{"formula": "Nb4CN3", "sg": "Cm", "case": "neutral Nb vacancy (next to 1 C and 5 N), 24-atom cell, from the pure elements", "xc": "SevenNet-l3i5 (machine-learned potential)", "formation energy E_f [eV]": 3.51}
{"formula": "monoclinic CuP2 (copper diphosphide)", "sg": "P2_1/c, no. 14", "case": "neutral vacancy on the Cu sublattice (V_Cu), phosphorus-rich, 24 atoms/cell", "xc": "DFT (PBE)", "remark": "doubtful: it includes the strain energy of another functional's geometry", "formation energy E_f [eV]": 0.35}
{"formula": "orthorhombic niobium tungsten molybdenum selenide NbW2MoSe8", "sg": "Pmm2, no. 25", "case": "neutral Se-on-W antisite defect (Se_W) (site 1 of 2), 24-atom simulation cell, with respect to the elemental phases", "xc": "PET-OMat-S (machine-learned potential)", "remark": "doubtful: it includes the strain energy of another functional's geometry", "formation energy E_f [eV]": 4.02}
{"formula": "monoclinic GeSi2N4", "sg": "P2_1/m, no. 11", "case": "neutral Si-on-Ge antisite defect (Si_Ge), 28-atom simulation cell, with respect to the elemental phases", "xc": "MACE-MPA-0 (machine-learned potential)", "formation energy E_f [eV]": -2.36}
{"formula": "rhombohedral Ti3NbCN3", "sg": "R3m, no. 160", "case": "neutral vacancy on the Ti sublattice (V_Ti) (site 1 of 3), 32-atom simulation cell, with respect to the elemental phases", "xc": "r2SCAN meta-GGA", "remark": "doubtful: it includes the strain energy of another functional's geometry", "formation energy E_f [eV]": 3.30}
{"formula": "monoclinic sodium lithium rhodium oxide Na2LiRh3O6", "sg": "C2/m, no. 12", "case": "neutral Li interstitial (Li_i), 36-atom simulation cell, with respect to the elemental phases", "xc": "PBE+rVV10L", "remark": "doubtful: it includes the strain energy of another functional's geometry", "formation energy E_f [eV]": 1.03}
{"formula": "rhombohedral indium copper oxide InCu3O2", "sg": "R-3m, no. 166", "case": "neutral vacancy on the O sublattice (V_O), 24-atom simulation cell, with respect to the elemental phases", "xc": "r2SCAN meta-GGA", "formation energy E_f [eV]": 2.42}
{"formula": "rhombohedral Si6C5Ge", "sg": "R3, no. 146", "case": "neutral vacancy on the Si sublattice (V_Si) (site 1 of 4), 24-atom simulation cell, with respect to the elemental phases", "xc": "DFT (PBEsol)", "formation energy E_f [eV]": 5.27}
{"formula": "TaNbP4", "sg": "Cm", "case": "neutral Nb-on-Ta antisite, 36-atom cell, from the pure elements", "xc": "PET-OMAD-S (machine-learned potential)", "formation energy E_f [eV]": -0.02}
{"formula": "CdHg2Zn3Te6", "sg": "P3m1", "case": "neutral Cd-on-Hg antisite (site 2 of 2), 36-atom cell, from the pure elements", "xc": "MACE-MPA-0 (machine-learned potential)", "formation energy E_f [eV]": -0.61}
{"formula": "trigonal SnSi3Ge4", "sg": "P3m1, no. 156", "case": "neutral Si-on-Ge antisite defect (Si_Ge) (site 5 of 8), 48-atom simulation cell, with respect to the elemental phases", "xc": "DFT-LDA", "remark": "doubtful: it includes the strain energy of another functional's geometry", "formation energy E_f [eV]": 0.08}
{"formula": "Ta2TiMoS8", "sg": "Pmm2", "case": "neutral Ta vacancy (site 2 of 2), 24-atom cell, from the pure elements", "xc": "PET-MAD-S 1.6 (machine-learned potential)", "remark": "doubtful: it includes the strain energy of another functional's geometry", "formation energy E_f [eV]": 5.53}
{"formula": "MoRe3S4Te4", "sg": "R3m", "case": "neutral S vacancy (next to 1 Mo and 2 Re), 24-atom cell, from the pure elements", "xc": "PW91", "remark": "doubtful: it includes the strain energy of another functional's geometry", "formation energy E_f [eV]": 3.86}
{"formula": "orthorhombic tantalum tungsten molybdenum carbide Ta2WMoC4", "sg": "Amm2, no. 38", "case": "neutral vacancy on the Ta sublattice (V_Ta) (site 1 of 2), 24-atom simulation cell, with respect to the elemental phases", "xc": "revPBE", "remark": "doubtful: it includes the strain energy of another functional's geometry", "formation energy E_f [eV]": 4.46}
{"formula": "In2SeS", "sg": "P-3m1", "case": "neutral S-on-Se antisite, under -1.5% of biaxial strain in the (0001) plane, 32-atom cell, from the pure elements", "xc": "PBE+D3(BJ)", "formation energy E_f [eV]": -0.27}
{"formula": "titanium gallium chloride TiGaCl6", "case": "neutral Cl-on-Ga antisite defect (Cl_Ga) in a sheet, 32-atom simulation cell, with respect to the elemental phases", "xc": "DFT (PBE)", "formation energy E_f [eV]": 2.91}